First-principles data

According to PBE+U, Ca2 In1 O6 V1 [C2/m] has a largest on-site spin moment of 0.000 μ_B. According to PET-MAD-S 1.6 (machine-learned potential), N4 Sb1 Sc2 Ta1 [P6̄m2] has an E_form of -1.20 eV/atom.